Crystal & System & Theory & Remark & Gallium-71 quadrupolar coupling C_Q [MHz] & Asymmetry parameter η of the electric field gradient tensor \\
\hline
amorphous InGaZnO4 of low density (5.24 g/cm³) & Ga atom (neighbours O at 1.84, 1.86 and 1.96 Å; H at 1.58 Å; nearest metal In at 2.80 Å; 1.58 Å from the defect) at an O vacancy holding two H (charge 0; as two H on metals; the missing O was bonded to 2 In and 1 Ga; nearest metals Ga at 1.8 Å, In at 2.3 Å, In at 2.4 Å, Ga at 3.2 Å and Ga at 3.4 Å) & DFT (r2SCAN) & such values missed their lab check; a learned potential made the glass & 24.7 & 0.14 \\